Simulation summary

Formula & Space group & Theory & Remark & Energy relative to the composition-weighted average of MgGa2Te4 and MgAl2Te4 in their I-4 forms [meV per atom] \\
\hline
Mg2Al3GaTe8 & C2 & B3PW91 & doubtful: it includes the strain energy of another functional's geometry & 0.779 \\